Co3 In1 Mn2 (Cmmm); AM05; magnetic moment: 1.46 μ_B/atom
Au2 S1 Sn1 Te3 Zn1 (Cm); GGA-PBEsol (remark: without LO-TO splitting); ω_max(Γ): 269 cm-1
Cr2 Mo6 Sc3 Zr1 (R3m); GGA-PBEsol (remark: without LO-TO splitting); ω_max(Γ): 329 cm-1
Ag2HgGeS2Te2 (C2); GGA-PBEsol; softest optical mode frequency at q = 0 (negative if unstable): 23.60 cm-1
Au1 Cu1 Y1 (I4mm); GGA-PBEsol; ρ0λ averaged over transport directions: 14.68 10⁻¹⁶ Ω m²; basal-plane ρλ: 14.37 10⁻¹⁶ Ω m²; c-axis resistivity–mean free path product: 15.34 10⁻¹⁶ Ω m²; Poisson's ratio (Voigt–Reuss–Hill average): 0.364; longitudinal sound speed in the polycrystalline material: 3.744 km/s; isotropic aggregate VS: 1.729 km/s
M'-YTaO4 (P2/c), -1.5% biaxial strain in the (010) plane, other dimensions held; r²SCAN; softest optical mode frequency at q = 0 (negative if unstable): 125.9 cm-1; direction-averaged optical dielectric constant: 4.327; zero-frequency electronic refractive index (directional average): 2.080
As1 In3 O4 (P63); SevenNet-0 (machine-learned potential); softest optical mode frequency at q = 0 (negative if unstable): 32.64 cm-1
Rh6CuNiAl4 (I4/mmm), -0.75% biaxial strain in the (100) plane; HSE; magnetic moment: 0.15 μ_B/atom